r2SCAN run on 3C-SiC:Sb (F-43m, 1.56% of C sites, [Sb] = 7.6×10²⁰ cm⁻³), neutral dopants arranged periodically, fixed undoped r2SCAN cell, without spin-orbit interaction (remark: the same calculation in HSE06 missed its lab check) finished: m*_opt (undoped host, rigid bands, same electron concentration) = 0.343 m_e, rigid-band unscreened plasma energy of the pristine host at equal electron density = 1.74 eV
LAK on r2SCAN geometries run on heavily doped SiGe (F-43m) with 1.56% substitution of Si by B ([B] = 3.7×10²⁰ cm⁻³), chemically ordered alloy, periodic neutral impurities, r2SCAN lattice of the undoped host, spin-orbit coupling neglected (remark: the same calculation in HSE06 missed its lab check) finished: optical hole mass with EF shifted rigidly in the undoped host bands to give the same hole count = 0.314 m_e, rigid-band unscreened plasma energy of the pristine host at equal hole density = 1.27 eV
LAK on r2SCAN geometries run on SiGe (F-43m) with P on 3.7% of the Ge sites (8.7×10²⁰ cm⁻³), ordered alloy, periodic array of neutral dopants, at the undoped r2SCAN lattice, no spin-orbit coupling (remark: the same calculation in HSE06 missed its lab check) finished: m*_opt (undoped host, rigid bands, same electron concentration) = 0.385 m_e, rigid-band unscreened plasma energy of the pristine host at equal electron density = 1.76 eV
LAK on r2SCAN geometries run on Tl-substituted Si (Fd-3m, dopant site fraction 3.12%, dopant density 1.5×10²¹ cm⁻³), neutral dopants arranged periodically, fixed undoped r2SCAN cell, without spin-orbit interaction (remark: the same calculation in HSE06 missed its lab check) finished: optical hole mass with EF shifted rigidly in the undoped host bands to give the same hole count = 0.409 m_e, rigid-band unscreened plasma energy of the pristine host at equal hole density = 2.29 eV